Computed values

According to PET-OMat-S (machine-learned potential), Li2BaSiSTe2Se in Cm has an energy of formation of -1.08 eV/atom. According to DFT-LDA, Cd substituting for In in Mg2Ni3In3 in P63/mcm (1 in 12) has a density of states within about 0.4 eV of the Fermi level of 0.424 states/eV per atom. At the r2SCAN meta-GGA level, the (001) surface of RbO3 in P21/c (7.4 Å film) shows an ionization energy of 4.33 eV. According to HSE06 hybrid DFT, the (100) surface of Cs2GeI4 in I4/mmm (11.6 Å film) has a calculated band gap of 1.65 eV.